{"compound": "Mg₂Ge₂As₃P", "space_group": "#5", "system": "(110)-oriented surface, a half-occupied layer of As termination above Mg, from the bulk band edges", "method": "DFT-HSE06", "ionisation energy [eV]": 5.02}
{"compound": "monoclinic HfO2", "space_group": "P21/c", "system": "Sn on Hf's site next to Y on Hf's site", "method": "DFT-r2SCAN", "association energy for Sn(Hf)× + Y(Hf)′ → (Sn(Hf)–Y(Hf))′ (> 0 is attractive) [eV]": 0.07, "association energy for Sn(Hf)′′ + Y(Hf)′ → (Sn(Hf)–Y(Hf))′′′ (> 0 is attractive) [eV]": -0.35}